DFT results

r²SCAN run on In7AlAs8 [F-43m] finished: clamped-ion permittivity ε_∞ computed with the r2SCAN functional = 11.97
HSE06 run on Mg5O4(OH)2 [R-3m] finished: computed E_g^dir = 6.26 eV